Relaxed structures from a DFT study of interstitial H in amorphous In-Al-Zn oxide (In:Al:Zn = 3:1:2)

They can include metastable forms and reference structures, such as a clean host or a free molecule. Learned potentials proposed many of the starting structures, and made any amorphous part.

A periodic cell (Al11HIn33O88Zn22, charge +1), relaxed in r2SCAN:
155
Lattice="12.5722 0 0 0 12.5722 0 0 0 12.5722" pbc="T T T"
O 2.86 9.937 0.041
In 7.882 8.531 0.076
In 10.292 0.649 0.213
In 4.77 10.736 0.177
In 6.22 4.057 0.349
O 5.877 6.15 0.284
O 8.334 12.306 0.53
O 8.385 4.082 0.711
Al 4.278 6.681 0.704
O 4.806 0.241 0.752
Zn 0.694 2.861 0.996
O 11.144 5.872 0.965
O 6.35 9.658 0.989
Zn 9.099 6.026 1.133
O 1.118 11.942 1.1
O 11.521 2.08 1.187
O 2.499 2.093 1.276
O 3.268 5.319 1.26
Zn 11.949 7.601 1.328
O 1.319 7.729 1.32
In 6.776 0.894 1.462
Zn 9.349 10.794 1.633
O 11.179 9.298 1.784
In 2.886 0.067 1.878
O 5.707 2.811 2.022
Zn 3.707 3.425 1.963
O 10.872 12.025 1.986
O 4.197 7.744 2.127
O 8.341 7.876 2.072
Zn 2.772 9.194 2.062
Zn 1.687 6.053 2.151
In 0.01 10.739 2.329
O 3.959 10.782 2.313
O 8.78 1.311 2.586
O 0.804 4.361 2.554
In 8.795 3.352 2.688
In 6.22 8.497 2.681
In 11.45 5.072 3.049
O 9.336 5.394 3.026
In 11.261 1.207 3.102
O 11.72 7.119 3.407
In 10.037 8.513 3.388
O 1.435 9.611 3.443
O 6.37 0.246 3.49
O 8.763 10.441 3.501
O 6.136 6.652 3.632
O 10.713 3.149 3.722
O 3.806 4.073 3.79
O 3.06 0.355 3.919
Zn 5.667 2.85 3.986
In 4.206 6.164 3.988
In 4.86 11.477 4.024
O 0.228 12.218 4.048
O 2.134 6.432 4.14
O 7.402 3.805 4.173
In 8.344 12.496 4.223
O 5.96 9.649 4.41
In 7.828 5.897 4.455
In 0.687 8.024 4.474
O 0.732 2.255 4.646
In 1.797 4.161 4.605
Al 1.548 0.669 4.746
O 11.31 9.71 4.848
O 10.412 0.18 4.919
O 8.939 7.639 4.965
Al 11.605 11.45 5.131
In 7.903 9.466 5.311
O 12.498 4.947 5.434
Zn 11.709 3.133 5.455
O 8.047 1.486 5.807
O 5.233 2.393 5.807
Zn 8.354 3.404 5.903
O 4.75 5.527 5.953
O 7.85 11.404 6.095
O 4.924 11.672 6.107
O 12.356 7.732 6.36
O 1.784 0.417 6.454
O 2.741 3.682 6.483
Al 4.513 3.853 6.541
O 7.871 5.23 6.499
In 6.252 0.718 6.609
Zn 9.857 1.128 6.571
O 10.244 3.051 6.64
O 6.953 8.101 6.741
Al 12.139 6.013 6.8
Al 11.387 9.301 6.774
Zn 5.559 9.9 6.843
O 12.015 11.112 6.773
Zn 3.194 11.793 7.037
O 4.137 8.587 7.085
O 9.611 9.243 7.133
Zn 2.168 2.055 7.248
In 5.363 6.925 7.301
In 8.808 7.17 7.276
O 10.5 5.931 7.448
O 2.139 10.333 7.752
O 5.415 3.939 8.081
In 8.549 11.047 8.075
Al 0.533 10.879 8.152
O 9.984 0.307 8.257
Zn 7.271 4.574 8.348
O 0.319 5.569 8.37
O 12.199 9.365 8.443
O 6.586 10.296 8.447
O 4.01 0.069 8.526
O 7.115 0.453 8.498
In 10.518 4.082 8.524
Al 3.163 9.113 8.466
O 12.058 2.72 9.023
O 8.601 3.302 9.022
O 2.439 2.4 9.119
O 8.03 6.309 9.077
Zn 8.598 1.363 9.241
O 2.269 7.771 9.234
O 4.993 6.567 9.321
O 0.594 12.142 9.35
In 0.067 7.52 9.389
In 1.08 3.958 9.619
Zn 5.647 12.497 9.608
In 11.478 0.787 9.687
Al 3.195 0.955 9.766
O 4.188 9.599 9.761
In 4.713 3.651 9.988
Al 3.385 6.654 10.025
Al 5.881 9.758 9.953
O 9.187 10.945 9.995
O 2.936 4.943 10.081
O 10.737 7.966 10.169
O 4.799 1.587 10.427
Zn 9.572 6.549 10.376
O 10.426 4.767 10.62
In 6.618 6.495 10.744
O 6.671 4.373 10.758
O 9.724 1.641 10.939
O 6.719 8.547 10.873
In 10.801 9.931 10.873
O 6.081 11.211 11.046
In 8.739 3.52 11.23
O 0.641 6.628 11.193
O 2.596 0.364 11.287
O 0.304 9.678 11.278
H 6.349 1.757 11.515
Zn 8.04 11.308 11.484
O 11.502 12.114 11.452
In 1.07 11.594 11.573
O 3.526 7.105 11.734
O 0.825 3.877 11.812
Zn 11.938 5.282 11.868
In 1.751 8.305 11.906
O 8.467 6.646 11.966
O 4.261 3.562 12.112
Zn 2.582 4.653 12.098
O 7.008 2.074 12.163
Zn 3.85 1.625 12.277
O 9.335 9.948 12.428

A periodic cell (Al11HIn33O88Zn22, charge +1), relaxed in HSE06:
155
Lattice="12.5722 0 0 0 12.5722 0 0 0 12.5722" pbc="T T T"
In 7.886 8.529 0.086
O 2.932 9.857 0.075
In 10.289 0.665 0.193
In 4.789 10.722 0.206
In 6.217 4.046 0.344
O 5.871 6.131 0.279
O 8.342 12.333 0.529
O 4.79 0.228 0.748
O 8.38 4.063 0.7
Al 4.277 6.665 0.704
Zn 0.688 2.863 0.992
O 11.144 5.878 0.956
O 6.354 9.634 1.002
Zn 9.099 6.021 1.12
O 1.156 11.882 1.083
O 11.516 2.063 1.185
O 2.496 2.078 1.277
O 3.265 5.307 1.251
Zn 11.955 7.607 1.341
O 1.316 7.711 1.311
In 6.762 0.889 1.458
Zn 9.351 10.809 1.638
O 11.183 9.301 1.807
In 2.887 0.054 1.883
O 5.714 2.812 2.025
Zn 3.703 3.424 1.953
O 10.886 12.023 1.952
O 4.207 7.709 2.141
O 8.344 7.873 2.073
Zn 2.785 9.184 2.068
Zn 1.707 6.048 2.16
In 0.013 10.744 2.331
O 3.966 10.784 2.332
O 8.801 1.31 2.627
O 0.796 4.367 2.563
In 8.79 3.348 2.675
In 6.223 8.473 2.681
In 11.444 5.071 3.015
O 9.333 5.379 3.014
In 11.171 1.191 3.084
O 6.391 0.19 3.447
O 11.71 7.106 3.409
In 10.04 8.519 3.394
O 1.414 9.586 3.432
O 8.771 10.436 3.506
O 10.719 3.154 3.699
O 6.143 6.651 3.662
O 3.808 4.095 3.783
O 3.046 0.342 3.91
Zn 5.652 2.923 3.992
In 4.212 6.171 4.003
In 4.875 11.466 4.026
O 0.209 12.223 4.044
O 2.146 6.436 4.146
O 7.42 3.808 4.166
In 8.324 12.47 4.246
In 7.844 5.893 4.447
O 5.97 9.643 4.387
In 0.681 8.004 4.463
In 1.8 4.171 4.613
Al 1.537 0.671 4.735
O 0.764 2.273 4.679
O 10.4 0.162 4.917
O 11.306 9.703 4.856
O 8.932 7.642 4.955
Al 11.601 11.44 5.132
In 7.886 9.447 5.294
Zn 11.709 3.146 5.433
O 12.517 4.943 5.458
O 8.017 1.459 5.807
O 5.239 2.438 5.818
Zn 8.372 3.388 5.885
O 4.746 5.562 5.978
O 7.884 11.351 6.114
O 4.947 11.701 6.1
O 12.365 7.718 6.342
O 1.788 0.415 6.436
O 2.754 3.704 6.477
O 7.898 5.226 6.482
In 6.219 0.768 6.639
Zn 9.837 1.11 6.565
O 10.246 3.027 6.63
Al 4.514 3.889 6.562
Al 12.15 6.008 6.811
O 6.965 8.106 6.751
Al 11.399 9.281 6.768
O 12.009 11.097 6.773
Zn 5.582 9.95 6.889
Zn 3.192 11.801 7.028
O 4.154 8.636 7.094
Zn 2.165 2.068 7.208
O 9.639 9.2 7.162
In 5.354 6.973 7.308
In 8.816 7.158 7.262
O 10.511 5.92 7.457
O 2.146 10.347 7.769
O 5.416 3.954 8.097
Al 0.53 10.866 8.147
In 8.585 10.995 8.079
O 9.953 0.303 8.26
Zn 7.277 4.592 8.336
O 0.333 5.58 8.382
O 12.229 9.336 8.424
O 4.003 0.086 8.517
O 7.065 0.491 8.505
In 10.505 4.074 8.514
Al 3.173 9.13 8.479
O 6.62 10.301 8.485
O 12.03 2.732 9.045
O 8.598 3.312 9.014
O 2.389 2.388 9.089
O 8.027 6.328 9.069
Zn 8.57 1.37 9.232
O 2.29 7.779 9.233
O 4.999 6.583 9.318
O 0.544 12.132 9.336
In 0.086 7.518 9.39
In 1.076 3.951 9.615
Zn 5.622 12.494 9.626
In 11.451 0.791 9.662
Al 3.174 0.972 9.744
O 4.206 9.624 9.759
In 4.731 3.657 10
Al 3.388 6.646 10.019
Al 5.893 9.762 9.977
O 9.211 10.928 9.998
O 2.948 4.931 10.055
O 10.776 7.967 10.207
O 4.764 1.601 10.421
Zn 9.57 6.571 10.364
O 10.413 4.781 10.608
In 6.62 6.499 10.745
O 6.681 4.379 10.765
O 9.697 1.655 10.937
O 6.714 8.544 10.895
In 10.806 9.92 10.9
O 6.086 11.212 11.067
In 8.745 3.538 11.217
O 0.659 6.647 11.187
O 2.56 0.374 11.255
O 0.314 9.706 11.305
O 11.489 12.148 11.436
H 6.306 1.755 11.534
Zn 8.052 11.311 11.485
In 1.026 11.636 11.553
O 3.516 7.07 11.733
O 0.827 3.891 11.8
Zn 11.941 5.301 11.852
In 1.759 8.31 11.915
O 8.461 6.658 11.96
O 4.264 3.56 12.109
Zn 2.589 4.673 12.073
O 6.971 2.065 12.171
Zn 3.823 1.615 12.268
O 9.329 9.948 12.436

A periodic cell (Al11In33O88Zn22), relaxed in r2SCAN:
154
Lattice="12.5722 0 0 0 12.5722 0 0 0 12.5722" pbc="T T T"
O 2.882 9.908 0.036
In 7.886 8.574 0.084
In 10.351 0.604 0.181
In 4.782 10.735 0.177
In 6.263 4.007 0.348
O 5.889 6.116 0.306
O 8.386 12.3 0.544
O 4.817 0.237 0.738
Al 4.29 6.645 0.713
O 8.441 4.205 0.784
Zn 0.691 2.845 1.011
O 11.152 5.885 0.989
O 6.365 9.685 1.021
O 1.143 11.91 1.089
O 2.504 2.097 1.248
O 11.522 2.058 1.181
Zn 9.099 6.074 1.174
O 3.253 5.311 1.271
Zn 11.97 7.601 1.342
O 1.339 7.727 1.335
In 6.815 0.956 1.365
Zn 9.351 10.797 1.654
O 11.205 9.294 1.804
In 2.9 0.085 1.852
Zn 3.721 3.416 1.966
O 10.896 12.003 1.969
O 5.681 2.819 2.058
O 4.215 7.729 2.125
O 8.351 7.893 2.083
Zn 2.789 9.187 2.068
Zn 1.689 6.045 2.172
In 0.033 10.742 2.349
O 3.96 10.786 2.307
O 0.799 4.356 2.572
O 8.846 1.321 2.662
In 8.795 3.381 2.702
In 6.226 8.486 2.69
In 11.143 1.196 3.091
In 11.454 5.082 3.079
O 9.355 5.423 3.104
O 6.375 0.277 3.422
O 11.748 7.126 3.422
In 10.055 8.508 3.4
O 1.457 9.608 3.462
O 8.773 10.446 3.514
O 10.731 3.158 3.731
O 6.149 6.653 3.663
O 3.782 4.066 3.803
O 3.052 0.364 3.897
Zn 5.687 2.776 4
In 4.218 6.138 3.995
In 4.883 11.503 3.998
O 0.21 12.221 4.054
O 7.401 3.791 4.202
O 2.145 6.438 4.157
In 8.295 12.501 4.255
O 5.969 9.661 4.407
In 7.83 5.891 4.51
In 0.705 8.026 4.498
In 1.794 4.163 4.625
Al 1.542 0.658 4.74
O 0.756 2.262 4.729
O 10.385 0.168 4.942
O 11.314 9.708 4.862
O 8.966 7.638 4.981
Al 11.593 11.452 5.141
In 7.916 9.452 5.309
Zn 11.696 3.122 5.474
O 12.49 4.943 5.453
O 5.203 2.374 5.821
O 7.979 1.46 5.873
Zn 8.313 3.381 5.942
O 4.753 5.514 5.964
O 7.856 11.374 6.104
O 4.932 11.659 6.085
O 1.796 0.373 6.44
O 12.351 7.722 6.374
O 2.735 3.695 6.508
O 7.864 5.214 6.546
Zn 9.818 1.118 6.589
O 10.214 3.037 6.646
Al 4.506 3.845 6.557
In 6.172 0.722 6.722
O 6.964 8.053 6.702
Al 12.137 6.001 6.824
Al 11.393 9.294 6.785
Zn 5.568 9.883 6.817
O 12.02 11.105 6.778
Zn 3.217 11.78 7.046
O 4.156 8.565 7.101
Zn 2.117 2.05 7.195
O 9.626 9.226 7.158
In 5.385 6.901 7.317
In 8.82 7.166 7.307
O 10.502 5.905 7.479
O 2.158 10.314 7.742
O 5.418 3.926 8.087
Al 0.556 10.871 8.139
In 8.547 11.025 8.084
O 9.99 0.275 8.259
Zn 7.272 4.57 8.428
O 0.349 5.587 8.38
O 6.617 10.211 8.421
O 4.078 0.123 8.477
Al 3.182 9.102 8.477
O 12.218 9.363 8.45
O 7.119 0.403 8.558
In 10.464 4.056 8.557
O 12.026 2.726 9.012
O 2.295 2.33 9.076
O 8.578 3.255 9.061
O 8.039 6.33 9.102
Zn 8.611 1.321 9.278
O 4.999 6.561 9.334
O 2.289 7.766 9.259
O 0.636 12.142 9.324
In 0.08 7.519 9.408
In 1.063 3.948 9.615
In 11.511 0.769 9.663
Al 3.142 0.942 9.709
Zn 5.664 0.075 9.762
O 4.186 9.654 9.758
Al 5.882 9.791 9.943
In 4.766 3.683 10.026
Al 3.388 6.618 10.03
O 9.19 10.914 10.002
O 2.936 4.908 10.075
O 10.735 7.945 10.153
O 4.682 1.646 10.38
Zn 9.584 6.513 10.418
O 6.682 4.419 10.723
O 10.383 4.719 10.669
In 6.627 6.522 10.781
O 9.801 1.584 10.916
O 6.666 8.575 10.913
In 10.817 9.908 10.871
O 6.103 11.232 11.047
O 0.633 6.606 11.21
O 2.636 0.298 11.255
In 8.703 3.401 11.322
O 0.332 9.633 11.254
O 11.55 12.059 11.423
Zn 8.066 11.332 11.489
In 1.115 11.543 11.564
O 3.541 7.069 11.738
O 0.812 3.861 11.814
Zn 11.916 5.256 11.887
In 1.772 8.269 11.916
O 8.475 6.707 11.984
O 4.273 3.578 12.137
Zn 2.577 4.612 12.109
Zn 3.925 1.62 12.237
O 7.139 2.171 12.238
O 9.371 9.952 12.441

A periodic cell (Al11HIn33O88Zn22, charge -1), relaxed in r2SCAN:
155
Lattice="12.5722 0 0 0 12.5722 0 0 0 12.5722" pbc="T T T"
In 10.57 0.641 0.058
In 7.791 8.604 0.101
O 2.937 10.015 0.1
In 6.218 3.899 0.22
O 5.928 6.011 0.236
In 5.014 10.713 0.353
O 8.4 4.021 0.633
O 4.662 0.262 0.715
Al 4.495 6.887 0.751
O 5.749 8.729 0.758
O 11.124 5.829 0.904
Zn 0.746 2.91 1.017
Zn 9.079 5.939 1.027
O 7.136 11.366 1.133
O 1.101 11.94 1.061
O 11.602 2.049 1.188
O 3.385 5.42 1.237
O 2.512 2.099 1.289
Zn 11.972 7.53 1.291
In 6.67 0.835 1.444
O 1.327 7.731 1.369
O 11.23 9.23 1.721
Zn 9.042 10.955 1.748
In 2.873 0.035 1.871
Zn 3.765 3.462 1.932
O 10.772 11.986 1.893
O 5.742 2.801 2.009
Zn 1.783 6.041 2.148
O 8.248 8.085 2.119
Zn 2.813 9.223 2.136
In 12.533 10.731 2.273
O 4.09 7.666 2.37
O 4.075 10.765 2.389
O 0.776 4.39 2.509
O 8.663 1.198 2.579
In 8.697 3.281 2.624
In 6.188 8.495 2.794
O 9.243 5.368 2.91
In 11.389 5.034 2.962
In 11.131 1.157 3.059
In 10.014 8.535 3.319
O 11.654 7.068 3.364
O 1.402 9.638 3.435
O 6.223 0.476 3.629
O 10.624 3.131 3.647
O 8.81 10.511 3.638
O 6.147 6.602 3.66
O 3.723 4.048 3.777
O 2.961 0.289 3.925
Zn 5.767 2.538 4.017
In 4.176 6.113 3.961
O 0.104 12.203 3.987
In 4.854 11.543 4.119
O 7.418 3.701 4.206
O 2.07 6.388 4.165
In 0.653 7.984 4.379
O 6.042 9.731 4.444
In 8.167 12.526 4.394
In 7.833 5.828 4.458
O 0.642 2.244 4.557
In 1.744 4.135 4.598
Al 1.426 0.654 4.706
O 11.269 9.674 4.801
O 10.324 0.205 4.909
O 8.973 7.578 4.932
Al 11.485 11.427 5.082
Zn 11.632 3.111 5.409
In 7.997 9.43 5.36
O 12.471 4.889 5.478
O 5.19 2.411 5.849
Zn 8.236 3.322 5.985
O 4.687 5.56 5.95
O 7.854 1.412 6.066
O 8.011 11.321 6.19
O 4.966 11.657 6.183
O 12.356 7.702 6.28
O 1.648 0.398 6.405
O 2.703 3.665 6.471
Al 4.466 3.883 6.507
O 7.843 5.191 6.521
Zn 9.767 1.089 6.591
O 10.178 3.001 6.609
O 6.994 8.042 6.716
Al 11.421 9.243 6.726
O 11.986 11.069 6.7
Al 12.176 6.011 6.814
Zn 5.647 9.911 6.874
Zn 3.159 11.831 6.928
In 5.95 0.85 7.097
O 4.203 8.605 7.095
Zn 2.319 1.973 7.244
O 9.675 9.137 7.167
In 5.383 6.917 7.297
In 8.828 7.095 7.264
O 10.534 5.884 7.453
O 2.195 10.357 7.675
O 3.926 0.64 8.043
Al 0.567 10.879 8.034
O 5.375 3.988 8.059
O 10.073 0.227 8.235
In 8.678 10.944 8.151
Zn 7.247 4.558 8.437
O 0.407 5.703 8.385
O 12.29 9.339 8.359
O 6.727 10.265 8.42
In 10.497 4.045 8.505
Al 3.242 9.191 8.457
O 7.056 0.541 8.85
O 12.124 2.788 8.912
O 8.604 3.258 8.998
O 2.431 2.51 9.149
O 8.077 6.3 9.103
Zn 8.736 1.294 9.223
O 0.7 12.152 9.202
O 5.045 6.621 9.335
O 2.363 7.889 9.304
In 0.152 7.615 9.466
In 11.65 0.811 9.559
Al 3.26 1.02 9.617
In 1.109 4.05 9.589
O 4.262 9.844 9.67
Al 5.957 9.957 9.946
In 4.646 3.722 9.966
O 2.952 5.062 10.112
Al 3.461 6.751 10.076
O 9.243 10.961 10.098
O 10.799 8.009 10.25
O 4.722 1.672 10.352
Zn 9.618 6.578 10.385
O 10.417 4.771 10.604
Zn 6.317 0.691 10.669
O 6.677 4.365 10.669
O 10.007 1.709 10.784
In 6.657 6.545 10.769
O 6.789 8.641 10.789
In 10.824 9.949 11.023
O 2.625 0.351 11.1
O 6.18 11.305 11.133
In 8.754 3.397 11.195
O 0.385 9.631 11.227
O 0.702 6.659 11.251
O 11.702 12.069 11.337
In 1.242 11.509 11.527
Zn 8.112 11.385 11.668
O 0.872 3.912 11.803
Zn 11.965 5.269 11.818
O 3.635 7.21 11.775
O 8.5 6.756 11.979
In 1.841 8.334 11.999
O 7.076 1.878 12.096
O 4.213 3.55 12.097
Zn 2.611 4.776 12.129
Zn 3.728 1.631 12.208
H 8.841 0.142 12.48
O 9.3 10.017 12.558

A periodic cell (Al11HIn33O88Zn22, charge -1), relaxed in HSE06:
155
Lattice="12.5722 0 0 0 12.5722 0 0 0 12.5722" pbc="T T T"
In 10.57 0.66 0.046
In 7.836 8.62 0.079
O 2.991 9.957 0.115
In 6.227 3.889 0.224
O 5.901 5.998 0.256
In 5.035 10.74 0.372
O 8.398 4.028 0.638
O 4.654 0.269 0.72
Al 4.395 6.725 0.747
O 5.876 8.866 0.776
O 11.107 5.854 0.907
Zn 0.728 2.913 1.026
Zn 9.05 5.993 1.061
O 7.185 11.452 1.115
O 1.133 11.9 1.055
O 11.593 2.036 1.193
O 3.313 5.334 1.227
O 2.501 2.09 1.275
Zn 11.977 7.548 1.306
O 1.331 7.705 1.347
In 6.665 0.861 1.444
Zn 9.051 10.995 1.743
O 11.238 9.24 1.758
In 2.876 0.031 1.878
O 10.79 11.991 1.879
O 5.739 2.798 2.021
Zn 3.758 3.425 1.966
O 8.306 7.99 2.082
Zn 2.839 9.21 2.105
Zn 1.765 6.031 2.171
O 4.123 7.609 2.305
In 12.543 10.736 2.277
O 4.065 10.784 2.393
O 0.75 4.388 2.525
O 8.682 1.209 2.614
In 8.716 3.284 2.619
In 6.218 8.422 2.74
In 11.379 5.042 2.939
O 9.249 5.348 2.934
In 11.08 1.143 3.051
In 10.015 8.54 3.332
O 11.651 7.063 3.379
O 1.405 9.611 3.407
O 6.239 0.451 3.635
O 10.644 3.13 3.631
O 8.801 10.481 3.618
O 6.148 6.594 3.701
O 3.699 4.083 3.784
O 2.957 0.293 3.917
Zn 5.821 2.502 4.036
In 4.178 6.12 3.989
O 0.099 12.2 3.986
In 4.877 11.512 4.111
O 7.443 3.69 4.199
O 2.083 6.411 4.166
In 0.652 7.985 4.374
O 6.038 9.694 4.355
In 8.171 12.496 4.404
In 7.842 5.813 4.46
O 0.668 2.252 4.585
In 1.744 4.139 4.618
Al 1.425 0.653 4.696
O 11.278 9.665 4.812
O 10.324 0.182 4.906
O 8.941 7.59 4.93
Al 11.494 11.414 5.087
In 7.923 9.408 5.315
Zn 11.634 3.123 5.395
O 12.495 4.884 5.508
O 5.208 2.439 5.86
Zn 8.255 3.303 5.971
O 4.682 5.587 5.979
O 7.841 1.382 6.054
O 8.053 11.263 6.182
O 4.985 11.655 6.173
O 12.376 7.694 6.274
O 1.649 0.378 6.387
O 2.72 3.668 6.472
Al 4.473 3.903 6.52
O 7.864 5.191 6.506
Zn 9.758 1.073 6.58
O 10.178 2.983 6.601
O 6.987 8.07 6.749
Al 11.44 9.226 6.727
O 11.982 11.054 6.707
Al 12.182 6.012 6.823
Zn 3.162 11.83 6.915
Zn 5.647 9.952 6.98
In 5.93 0.875 7.103
O 4.205 8.633 7.109
Zn 2.313 1.966 7.216
In 8.825 7.097 7.249
O 9.715 9.095 7.204
In 5.371 6.951 7.312
O 10.536 5.883 7.45
O 2.204 10.37 7.704
O 3.912 0.651 8.03
Al 0.568 10.875 8.037
O 5.379 4.001 8.069
In 8.749 10.872 8.133
O 10.042 0.225 8.236
Zn 7.252 4.582 8.431
O 0.404 5.708 8.396
O 12.319 9.321 8.354
In 10.478 4.053 8.492
Al 3.248 9.2 8.478
O 6.778 10.321 8.463
O 6.991 0.653 8.863
O 12.076 2.797 8.923
O 8.602 3.283 9
O 2.335 2.462 9.123
O 8.06 6.329 9.088
Zn 8.708 1.307 9.212
O 0.651 12.151 9.195
O 5.032 6.616 9.341
O 2.374 7.897 9.323
In 11.616 0.818 9.544
In 0.153 7.609 9.467
Al 3.225 1.026 9.598
In 1.085 4.031 9.573
O 4.301 9.865 9.647
In 4.684 3.736 9.977
Al 5.984 9.979 9.968
O 2.947 5.023 10.08
Al 3.439 6.717 10.071
O 9.272 10.949 10.089
O 4.668 1.695 10.339
O 10.819 8.014 10.279
Zn 9.598 6.603 10.372
O 10.404 4.795 10.591
Zn 6.267 0.713 10.677
O 6.685 4.39 10.684
O 9.98 1.727 10.78
In 6.64 6.562 10.778
O 6.797 8.643 10.784
In 10.838 9.953 11.028
O 2.621 0.329 11.079
O 6.193 11.326 11.147
In 8.768 3.432 11.192
O 0.711 6.674 11.239
O 0.39 9.659 11.262
O 11.697 12.104 11.331
In 1.208 11.542 11.517
Zn 8.133 11.402 11.661
O 0.834 3.908 11.782
Zn 11.952 5.299 11.815
O 3.61 7.148 11.775
O 8.472 6.754 11.965
In 1.851 8.338 11.995
O 7.05 1.896 12.105
O 4.234 3.551 12.087
Zn 2.59 4.711 12.091
Zn 3.712 1.627 12.198
H 8.849 0.192 12.496
O 9.321 10.034 12.554

A periodic cell (Al11HIn33O88Zn22, charge +1), relaxed in r2SCAN:
155
Lattice="12.5722 0 0 0 12.5722 0 0 0 12.5722" pbc="T T T"
O 2.913 9.904 0.05
In 7.887 8.604 0.086
O 8.454 0.043 0.196
In 10.546 0.654 0.151
In 4.805 10.734 0.195
In 6.233 3.973 0.261
O 5.902 6.098 0.3
O 4.775 0.262 0.717
O 8.38 4.057 0.677
Al 4.307 6.636 0.711
O 11.105 5.864 0.929
Zn 0.724 2.889 0.994
Zn 9.039 6.015 1.106
O 6.385 9.702 1.057
O 1.161 11.933 1.055
O 2.506 2.07 1.234
O 11.569 2.1 1.238
O 3.224 5.327 1.244
Zn 11.932 7.575 1.308
O 1.295 7.728 1.332
In 6.65 0.953 1.541
Zn 9.547 10.669 1.739
O 11.2 9.291 1.819
In 2.906 0.071 1.903
Zn 3.706 3.446 1.895
O 10.909 12.051 1.939
O 5.688 2.845 2.023
O 4.21 7.715 2.122
O 8.363 7.867 2.057
Zn 2.811 9.182 2.067
Zn 1.661 6.045 2.16
In 0.076 10.727 2.309
O 3.962 10.791 2.326
O 0.774 4.346 2.542
O 8.585 1.247 2.603
In 8.738 3.294 2.667
In 6.232 8.433 2.671
In 11.392 5.016 2.977
O 9.278 5.35 2.992
In 11.322 1.196 3.149
O 11.713 7.054 3.382
In 10.042 8.425 3.418
O 1.462 9.582 3.442
O 6.266 0.198 3.489
O 8.766 10.422 3.495
O 6.13 6.586 3.627
O 10.637 3.117 3.693
O 3.758 4.04 3.758
O 2.993 0.311 3.954
Zn 5.6 2.834 4.013
In 4.182 6.128 3.975
O 0.161 12.124 4.04
O 2.113 6.399 4.129
In 4.827 11.409 4.092
O 7.377 3.722 4.197
In 8.199 12.479 4.321
In 0.684 7.987 4.439
O 5.945 9.59 4.378
O 0.597 2.17 4.529
In 7.804 5.806 4.477
In 1.748 4.084 4.586
Al 1.455 0.608 4.744
O 11.283 9.63 4.839
O 10.345 0.16 4.89
O 8.917 7.558 4.965
Al 11.502 11.384 5.116
In 7.865 9.383 5.26
Zn 11.607 3.123 5.451
O 12.49 4.869 5.459
O 5.191 2.436 5.835
O 7.835 1.357 6.018
Zn 8.176 3.279 5.971
O 4.664 5.546 5.96
O 8.013 11.247 6.104
O 4.968 11.606 6.163
O 12.385 7.675 6.325
O 1.636 0.35 6.439
O 2.684 3.619 6.457
Al 4.443 3.874 6.549
O 7.819 5.17 6.531
Zn 9.752 1.065 6.552
O 10.128 2.983 6.612
O 6.959 8.062 6.733
Al 12.165 5.972 6.804
Al 11.426 9.211 6.772
O 11.959 11.04 6.751
Zn 3.17 11.796 6.939
In 5.931 0.834 7.039
Zn 5.639 9.908 6.964
O 4.187 8.614 7.161
O 9.693 9.085 7.196
Zn 2.3 1.932 7.259
In 5.357 6.917 7.3
In 8.806 7.103 7.263
O 10.517 5.873 7.433
O 2.178 10.363 7.733
O 3.938 0.627 8.038
In 8.71 10.888 8.046
O 5.365 3.971 8.079
Al 0.546 10.867 8.084
O 9.999 0.231 8.227
Zn 7.231 4.576 8.416
O 0.388 5.621 8.366
O 12.277 9.315 8.422
In 10.451 4.043 8.489
Al 3.222 9.199 8.517
O 6.762 10.256 8.48
O 6.995 0.556 8.826
O 12.014 2.736 8.95
O 8.566 3.275 9.03
O 8.037 6.325 9.097
Zn 8.667 1.328 9.171
O 2.296 2.379 9.161
O 5.009 6.583 9.334
O 2.341 7.877 9.335
O 0.621 12.118 9.282
In 0.137 7.514 9.419
In 11.542 0.776 9.604
Al 3.25 0.976 9.617
In 1.04 3.958 9.583
O 4.24 9.893 9.719
In 4.684 3.746 10.001
Al 3.406 6.665 10.036
Al 5.936 9.974 9.977
O 9.336 10.838 9.968
O 2.91 4.972 10.059
O 10.839 7.917 10.301
O 4.675 1.706 10.36
Zn 9.585 6.55 10.369
Zn 6.262 0.706 10.623
O 10.4 4.755 10.603
O 6.661 4.413 10.719
In 6.621 6.57 10.767
O 9.866 1.636 10.885
O 6.636 8.652 10.93
In 10.9 9.898 10.927
O 2.739 0.22 11.118
In 8.747 3.445 11.214
O 0.717 6.572 11.211
O 6.207 11.335 11.164
O 0.382 9.644 11.286
Zn 8.17 11.255 11.395
O 11.628 12.076 11.393
In 1.184 11.548 11.51
O 3.585 7.097 11.742
O 0.795 3.856 11.794
Zn 11.918 5.273 11.834
In 1.801 8.267 11.933
O 8.464 6.732 11.953
O 7.032 1.942 12.06
O 4.226 3.587 12.133
Zn 2.524 4.7 12.067
Zn 3.765 1.624 12.201
H 8.069 0.887 12.341
O 9.356 10.048 12.49
